Calculated properties

At the PBEsol level, CuInO2 [P63/mmc] (on the lattice of CuScO2) shows a calculated direct band gap of 1.061 eV. At the HSE06 level, MgNiO2 [C2/m] (-0.75% biaxial strain in the (001) plane) shows a largest atomic spin magnetic moment of 1.726 μB. At the HSE06@PBE level, a free-standing 2D crystal of As2S3 (on the lattice of As2Se3) shows an EA of 4.7 eV. According to rev-vdW-DF2, CoAl [R-3m] has a calculated E_gap of 0.0 eV. When CoAl (Pm-3m) is measured, the band gap is 0 eV (metallic, no gap).